Computed values

With TASK on r2SCAN geometries, we obtain for P63mc ZnO containing 1.2×10²¹ cm⁻³ of Ge_Zn substitutional defects (2.78% of Zn sites) (neutral dopants in a periodic supercell, undoped r2SCAN lattice parameters, without SOC) (remark: the same calculation in HSE06 missed its lab check) an electron optical mass of 0.548 m0 and an unscreened free-carrier plasma energy of 2.43 eV.

With HSE06 on r2SCAN geometries, we obtain for GaN (P63mc) with Si on 6.25% of the Ga sites (2.7×10²¹ cm⁻³) (periodic array of neutral dopants, at the undoped r2SCAN lattice, no spin-orbit coupling) (remark: this method missed its lab check) an electron optical mass of 0.608 m0 and an unscreened free-carrier plasma energy of 2.50 eV.

Calculations on bulk InAs (F-43m) in which 3.7% of the arsenic sites are occupied by sulfur (impurity density 6.6×10²⁰ cm⁻³) (periodically repeated neutral impurity, at the pure host's r2SCAN+rVV10 lattice constants, SOC not included) with TASK on r2SCAN geometries (remark: the same calculation in HSE06 missed its lab check; the sampled k-points may miss some valleys) yield an electron optical mass of 0.274 m0 and an unscreened free-carrier plasma energy of 1.82 eV.

With DFT-r2SCAN, we obtain for Si$_3$Ge in the P-4m2 structure with 12.5% Te occupancy of the Ge sublattice (1.5×10²¹ cm⁻³) (ordered alloy, periodically repeated neutral dopants, lattice constants fixed at the undoped r2SCAN values, no SOC) (remark: the same calculation in HSE06 missed its lab check; the sampled k-points may miss some valleys) an electron optical mass of 0.486 m0 and an unscreened free-carrier plasma energy of 2.92 eV.

With LAK on r2SCAN geometries, we obtain for bulk InAs (F-43m) in which 3.7% of the indium sites are occupied by tin (impurity density 6.6×10²⁰ cm⁻³) (periodically repeated neutral impurity, at the pure host's r2SCAN+rVV10 lattice constants, SOC not included) (remark: the same calculation in HSE06 missed its lab check; the band is ill-defined at some k-points; the sampled k-points may miss some valleys) an electron optical mass of 0.255 m0 and an unscreened free-carrier plasma energy of 1.89 eV.

With TASK on r2SCAN geometries, we obtain for zinc-blende SiC (3C, F-43m) with 3.7% Sb substitution on the C sublattice (1.8×10²¹ dopants/cm³) (neutral dopants in a periodic supercell, undoped r2SCAN lattice parameters, without SOC) (remark: the same calculation in HSE06 missed its lab check) an electron optical mass of 0.357 m0 and an unscreened free-carrier plasma energy of 2.63 eV.

Calculations on P63mc GaN containing 2.7×10²¹ cm⁻³ of Sn_Ga substitutional defects (6.25% of Ga sites) (neutral dopants in a periodic supercell, undoped r2SCAN lattice parameters, without SOC) with LAK on r2SCAN geometries (remark: the same calculation in HSE06 missed its lab check) yield an electron optical mass of 0.716 m0 and an unscreened free-carrier plasma energy of 2.30 eV.

Calculations on β-Ga2O3 (C2/m) with Ge on 8.33% of the Ga sites (3.2×10²¹ cm⁻³) (periodic array of neutral dopants, site beside 4 O, at the undoped r2SCAN lattice, site symmetry m, no spin-orbit coupling) with HSE06 on r2SCAN geometries (remark: this method missed its lab check; another form is close in energy, and other methods may prefer it) yield an electron optical mass of 0.514 m0 and an unscreened free-carrier plasma energy of 2.92 eV.

Calculations on P63mc ZnO containing 2.6×10²¹ cm⁻³ of Sb_Zn substitutional defects (6.25% of Zn sites) (periodic array of neutral dopants, at the undoped r2SCAN lattice, site symmetry 1, no spin-orbit coupling) with DFT-r2SCAN (remark: the same calculation in HSE06 missed its lab check; another form is close in energy, and other methods may prefer it; the mass is rough, as the band is strongly mixed) yield an electron optical mass of 0.738 m0 and an unscreened free-carrier plasma energy of 2.22 eV.

Calculations on heavily phosphorus-doped germanium (Fd-3m, 3.12% of sites substituted, 1.4×10²¹ cm⁻³) (neutral dopants in a periodic supercell, undoped r2SCAN lattice parameters, without SOC, CBM taken at L) with HSE06 on r2SCAN geometries (remark: this method missed its lab check; the sampled k-points may miss some valleys) yield an electron optical mass of 0.206 m0 and an unscreened free-carrier plasma energy of 3.03 eV.

Calculations on bulk SiGe (F-43m) in which 1.56% of the silicon sites are occupied by bismuth (impurity density 3.7×10²⁰ cm⁻³) (ordered alloy, periodically repeated neutral dopants, lattice constants fixed at the undoped r2SCAN values, no SOC) with TASK on r2SCAN geometries (remark: the same calculation in HSE06 missed its lab check; the mass is rough, as the band is strongly mixed) yield an electron optical mass of 0.348 m0 and an unscreened free-carrier plasma energy of 1.20 eV.

With DFT-r2SCAN, we obtain for F-43m GaAs with [S_As] = 1.4×10²¹ cm⁻³ (6.25% of As sites) (neutral dopants in a periodic supercell, undoped r2SCAN lattice parameters, without SOC) (remark: the same calculation in HSE06 missed its lab check; the sampled k-points may miss some valleys) an electron optical mass of 0.247 m0 and an unscreened free-carrier plasma energy of 2.77 eV.

With LAK on r2SCAN geometries, we obtain for Si (Fd-3m) with As on 1.85% of the Si sites (9.2×10²⁰ cm⁻³) (periodic array of neutral dopants, at the undoped r2SCAN lattice, no spin-orbit coupling) (remark: the same calculation in HSE06 missed its lab check) an electron optical mass of 0.389 m0 and an unscreened free-carrier plasma energy of 1.80 eV.

Calculations on SnO$_2$:As (P42/mnm, 6.25% of the Sn sublattice, [As] = 1.7×10²¹ cm⁻³) (neutral dopants in a periodic supercell, undoped r2SCAN lattice parameters, without SOC) with HSE06 on r2SCAN geometries (remark: this method missed its lab check; the mass is rough, as the band is strongly mixed) yield an electron optical mass of 0.430 m0 and an unscreened free-carrier plasma energy of 2.35 eV.